Relaxed structures from a DFT study of the reaction SiH3Cl* → SiH2Cl* + H* on Si-terminated TaSi2(10-12) precovered with 3.9 N(CH3)2 per nm²

They can include metastable forms and reference structures, such as a clean host or a free molecule. Learned potentials proposed many of the starting structures, and made any amorphous part.

A slab (C12H36N6Si60Ta27), relaxed in rev-vdW-DF2 with the first 45 atoms held:
141
Lattice="14.3049 0 0 -4.6427 10.6756 0 0 0 25" pbc="T T F"
Si 10.787 1.638 6
Si 6.519 2.264 6.038
Si -0.298 5.197 6
Si 9.74 5.822 6.038
Si 2.923 8.755 6
Si -1.344 9.381 6.038
Si 13.721 0.529 6.488
Si 2.636 4.087 6.488
Si 5.857 7.646 6.488
Ta 8.317 0.564 6.88
Si 4.068 1.101 6.86
Ta 11.538 4.123 6.88
Si 7.289 4.66 6.86
Ta 0.454 7.681 6.88
Si 10.509 8.218 6.86
Ta 0.257 3.004 7.31
Ta 3.478 6.563 7.31
Ta 6.698 10.121 7.31
Ta 1.67 0.107 7.74
Ta 4.891 3.665 7.74
Ta 8.112 7.224 7.74
Si 9.069 3.049 7.759
Si -2.015 6.607 7.759
Si 1.205 10.166 7.759
Si 12.182 1.921 8.132
Si 1.098 5.48 8.132
Si 4.319 9.038 8.132
Si 6.761 2.045 8.581
Si 2.493 2.671 8.62
Si 9.981 5.604 8.581
Si 5.714 6.229 8.62
Si -1.103 9.162 8.581
Si 8.935 9.788 8.62
Si 9.695 0.936 9.069
Si -1.389 4.494 9.069
Si 1.831 8.053 9.069
Si 0.042 1.508 9.442
Si 3.263 5.067 9.442
Si 6.483 8.625 9.442
Ta 4.291 0.971 9.461
Ta 7.512 4.53 9.461
Ta 10.733 8.088 9.461
Ta 10.536 3.411 9.891
Ta -0.548 6.97 9.891
Ta 2.672 10.528 9.891
Ta 11.953 0.519 10.293
Si 5.056 3.45 10.304
Ta 0.869 4.082 10.304
Si 8.277 7.034 10.334
Ta 4.085 7.646 10.286
Si -2.81 10.565 10.318
Si 8.183 2.288 10.715
Si 11.399 5.896 10.688
Si 0.332 9.432 10.693
Si 1.714 6.697 11.136
Si 12.774 3.081 11.163
Si 4.902 10.229 11.201
Si 2.699 2.458 11.274
Si 5.921 6.048 11.254
Si 9.109 9.563 11.308
Si 8.92 4.99 11.621
Si 5.72 1.361 11.733
Si -2.222 8.467 11.748
Ta 0.261 1.429 12.03
Ta 3.53 4.962 11.989
Ta 6.685 8.54 12.016
Si -0.639 5.432 12.147
Si 10.347 1.948 12.175
Si 2.544 9.053 12.227
Ta 6.587 3.83 12.318
Ta 3.37 0.207 12.358
Ta 9.788 7.353 12.468
Ta 11.158 4.453 12.794
Si 12.123 0.372 12.895
Si 1.138 3.733 12.93
Si 4.326 7.395 12.868
Ta 0.052 8.022 12.868
Ta 7.983 0.931 12.972
Si 7.428 6.19 13.215
Si -3.667 9.925 13.191
Si 4.178 2.717 13.331
Si 1.638 5.987 13.421
Si -2.155 6.716 13.503
Si 8.834 3.428 13.642
Si 0.998 10.437 13.621
Si 12.909 2.786 13.807
Si 4.923 9.648 13.858
N 10.078 8.815 14.548
H 7.968 9.089 14.574
N 1.035 6.945 14.83
N 8.552 2.184 14.976
H 2.66 8.291 15.003
N 4.003 2.8 15.08
H 4.455 4.858 15.113
H 0.612 1.28 15.222
H 10.613 1.711 15.186
H 6.524 2.732 15.249
H -0.453 5.46 15.177
H 6.317 7.448 15.197
H -2.184 8.67 15.184
C 8.805 8.993 15.27
H 3.471 0.786 15.402
N -0.988 2.616 15.507
N 5.022 9.085 15.538
C 1.949 7.757 15.642
C -3.199 8.648 15.604
C 0.167 6.169 15.74
C 9.755 1.997 15.807
C 4.131 4.058 15.796
C 7.409 2.494 15.854
H 8.639 8.103 15.899
H 8.832 9.888 15.92
C 3.741 1.687 15.973
C 0.137 1.869 16.021
C 5.733 7.909 16.005
H 11.919 4.075 16.092
H 10.958 7.688 16.127
H 1.365 8.492 16.223
H 3.526 10.397 16.228
H 9.989 2.945 16.32
H 3.164 4.359 16.252
H -0.492 6.853 16.301
H 2.511 7.114 16.345
H -3.288 9.473 16.338
H 0.903 2.556 16.436
H 5.024 7.146 16.388
H 7.172 1.623 16.488
H 7.644 3.357 16.509
C 12.666 3.401 16.54
H 0.791 5.605 16.459
H 9.594 1.231 16.571
H 4.633 1.446 16.588
H 4.874 3.975 16.614
C 4.236 9.656 16.617
H 2.915 1.926 16.667
H -0.17 1.186 16.838
H 6.424 8.162 16.832
H -0.901 4.013 17.095
H 3.663 8.866 17.135
H 12.161 2.751 17.28
H 4.878 10.126 17.389
